Computed values

DFT (r2SCAN) predicts that AlHf3B8 in P6/mmm, #191 has a resistivity ρ at 300 K of 12 μΩ·cm.
DFT (r2SCAN) gives Cu3Mg2Si in P63/mmc, #194 a resistivity ρ at 300 K of 7 μΩ·cm.